NbAl3 [I4/mmm], interstitial F, most stable site, F next to 2 Al and 1 Nb, F taken from HF with release of H2 | RPBE on rescaled r²SCAN geometries (remark: not checked against measurements) | solution energy without ZPE correction 2.49 eV | solution energy including r2SCAN zero-point energy 2.45 eV
interstitial Sn in amorphous Ta₂N, relaxed from the largest voids, site-averaged | RPBE on r²SCAN geometries (remark: not checked against measurements; a learned potential made the glass; the glass settled further at some sites) | formation energy in the Sn-rich limit (bulk Sn reference) 1.16 eV
a-SiN:H with 20 at.% H (Si₄₄N₆₂H₂₆ model), one N2 molecule, lowest-energy site in one cell, centered 2.9 Å from the nearest atom of the pristine glass, shortest contact N–H 2.42 Å | PBE0-D3(BJ) on r²SCAN+rVV10 geometries (remark: not checked against measurements; the glass is a bond-switching model; for the intact gas, which may also react with the glass) | incorporation energy relative to the isolated gas species (negative if bound) -0.38 eV
AlNi [#221], V_Ni–N complex, N coordinated by 1 Ni and 4 Al, vacancy formation energy included, N referenced to N₂ gas and removed Ni to elemental Ni | r²SCAN+rVV10 on rescaled r²SCAN geometries (remark: not checked against measurements) | solution energy without ZPE correction 1.49 eV | solution energy including r2SCAN zero-point energy 1.51 eV
AlCTi₂ [#194], substitutional Co on the Ti site | r²SCAN (remark: not checked against measurements) | E_sol(Co), μ_Co = E_bulk(Co), μ_Ti = E_bulk(Ti) 2.56 eV
Si₂Ti [#70], substitutional Nb on the Ti site, chemical potentials bounded by the elemental phases or spontaneous vacancy formation, competing compounds not considered | optB86b-vdW on r²SCAN geometries (remark: not checked against measurements) | dissolution energy of Nb from bulk Nb (Ti-rich) -0.01 eV | dissolution energy of Nb from bulk Nb (Si-rich) -1.66 eV
interstitial Al in amorphous Sc₂O₃, q = +3, E_F = E_g/2 above the VBM, average of the lowest-energy sites of all cells | HSE06 on r²SCAN geometries (remark: not checked against measurements; a learned potential made the glass; the glass settled further in some cells) | E_sol vs. isolated Al atom -8.05 eV
interstitial Li in amorphous Ru₅₀Ta₅₀, relaxed from the largest voids, site-averaged | RPBE on r²SCAN geometries (remark: not checked against measurements; a learned potential made the glass) | formation energy in the Li-rich limit (bulk Li reference) 0.89 eV
NTi₂ [#136], V_N–C complex, C coordinated by 6 Ti, vacancy formation energy included, referenced to diamond and elemental N | PBEsol on rescaled r²SCAN geometries (remark: not checked against measurements) | solution energy without ZPE correction 2.18 eV
sp²-bonded amorphous phase of BN, one Ar atom, lowest-energy site in one cell, centered 3.15 Å from the nearest atom of the pristine glass, shortest contact Ar–B 3.16 Å | PBE0-D3(BJ) on r²SCAN+rVV10 geometries (remark: not checked against measurements; the glass is a bond-switching model) | incorporation energy relative to the isolated gas species (negative if bound) -0.19 eV
TiAl3 [I4/mmm], Fe on Ti's site | PBEsol on r²SCAN geometries (remark: not checked against measurements) | E_sol(Fe), μ_Fe = E_bulk(Fe), μ_Ti = E_bulk(Ti) 1.27 eV
amorphous Si₃₆O₇₅H₆ cell representing SiO₂ with one OH per six silicon atoms, one CO molecule, lowest-energy site in one cell, centered 3.06 Å from the nearest atom of the pristine glass, shortest contact C–H 2.16 Å | rev-vdW-DF2 on r²SCAN+rVV10 geometries (remark: not checked against measurements; the glass is a bond-switching model) | incorporation energy relative to the isolated gas species (negative if bound) -0.26 eV